First-principles data

Calculations on the (110) surface of OsRuP4 (P2/m) (t_film = 10.1 Å) with BLYP yield a workfunction of 4.65 eV.
Calculations on the (001) surface of Ta5NbMo6 (Immm) (t_film = 6.8 Å) with r²SCAN+SOC yield an average DOS within approximately ±0.2 eV of the Fermi level of 1.015 states/eV per atom.
Calculations on an arsenic atom occupying a nitrogen lattice site (next to 1 Al and 3 In) in InAlN2 (R3m) (1-in-16 replacement) with r²SCAN+D3(BJ)-ATM yield a theoretical energy gap between occupied and unoccupied states of 0.000 eV.
With hybrid DFT (HSE06), we obtain for Si substituting for Ga in CrGaF4 (C2/c) (1 in 6) a theoretical energy gap between occupied and unoccupied states of 1.552 eV, a total spin magnetic moment of the cell of 19 μ_B and a largest local spin magnetic moment μ_spin of 3.308 μ_B.
Calculations on the (010) surface of CeCrS3 (Pnma) (t_film = 3.7 Å) with DFT-PBEsol yield a largest local spin magnetic moment μ_spin of 1.923 μ_B.
With optB88-vdW, we obtain for Zn8S6TeSe (Pm) a theoretical bandgap of 0.70 eV.
With hybrid DFT (HSE06), we obtain for rhombohedral aluminum carbide (R-3m) a theoretical largest eigenvalue gap in the neighborhood of the Fermi level of 2.157 eV and a theoretical energy gap between occupied and unoccupied states of 2.157 eV. When Al4C3 (R-3m) is measured, the band gap is 2.0 eV (approximate value).
With DFT-PBEsol, we obtain for the (110) surface of L21 TmAg2In (t_film = 9.7 Å) a mean NN distance of 2.921 angstrom, a separation of the film's two opposite outermost atomic planes of 8.086 angstrom and a shortest interatomic contact of 2.886 angstrom.
Calculations on the (11-20) surface of TaCu2 (P6/mmm) (t_film = 8.4 Å) with DFT-PBEsol yield an E_surf of 2.54 J/m².
Calculations on Ga3Al2B10P15 (P1) (far pair) with WC yield a theoretical largest eigenvalue gap in the neighborhood of the Fermi level of 0.644 eV and a theoretical energy gap between occupied and unoccupied states of 0.644 eV.
Calculations on the (100) surface of HfTiCu3 (P4/nmm) (t_film = 6.3 Å) with hybrid DFT (HSE06) yield a theoretical bandgap of 0.00 eV.
With DFT (r2SCAN), we obtain for a neutral Cs interstitial in Cs2PdAuO4 (Amm2) (32-atom cell) a largest atomic shift in the host crystal of 0.600 angstrom.
With rMS-RPBEl, we obtain for a lead atom occupying a ruthenium lattice site (site 2 of 3) in BiRu3O6 (R3) (1-in-9 replacement) an average DOS within approximately ±0.4 eV of the Fermi level of 0.564 states/eV per atom.
Calculations on Ir substituting for Ru in Sc4RuZnGa2 (R-3m) (1 in 4) with DFT (r2SCAN) yield an average DOS within approximately ±0.4 eV of the Fermi level of 0.434 states/eV per atom.
Calculations on V substituting for Ti in Sc2TiInO (P4/mmm) (1 in 6) with DFT-PBEsol yield an average DOS within approximately ±0.4 eV of the Fermi level of 0.765 states/eV per atom, a spin polarization around the Fermi energy of -3.20 %, a total spin magnetic moment of the cell of 0.632 μ_B and a largest local spin magnetic moment μ_spin of 1.247 μ_B.
With hybrid DFT (HSE06), we obtain for neutral interstitial fluorine in CdZnO2 (Cmmm) (32-atom simulation cell, with respect to the elemental phases) (remark: doubtful: it includes the strain energy of another functional's geometry) an energy of formation of -0.29 eV.